Simulation summary

crystal; case; functional; remark; result
amorphous Ga-Zn-O with Ga:Zn = 1:2; "O atom (bonded to 1 Ga and 3 Zn; 2.62 Å from the defect) at an O vacancy holding one H (charge -1; as H on metal; the missing O was bonded to 1 Ga and 3 Zn; nearest metals Zn at 1.7 Å, Ga at 1.9 Å, Zn at 1.9 Å, Zn at 2.0 Å and Zn at 3.5 Å)"; r²SCAN; "not checked against measurements; a learned potential made the glass; it may ionize in a larger cell; metals trap two of the electrons, and in HSE06 such forms are almost never as stable as charge +1; without the cell's charged background, about 0.2 eV higher per unit of positive charge; with the core hole its sign may differ"; "initial-state oxygen 1s core-electron binding energy minus its mean value in the film without defects -0.96 eV; defect-induced initial-state shift in the O 1s binding energy of the same atom -0.30 eV"
bixbyite In2O3; H_i–C_O pair, spin state with total moment 1 μB for defect charge +2 and 0 μB for defect charge +1; DD-r2SCAN; "it has rearranged away from the named sites; one charge is never the lowest (negative U); a lower electronic state was found; the host also self-traps holes; such values missed their lab check"; vertical emission energy for radiative hole capture at charge state +1 1.62 eV